kappa-Fe3AlC: theory against experiment

Lattice constant a: calculated: DFT (PBEsol) 3.713 Å; DFT (PBE) 3.753 Å; DFT (r2SCAN) 3.793 Å | measured: 3.758 Å (CaTiO3 type)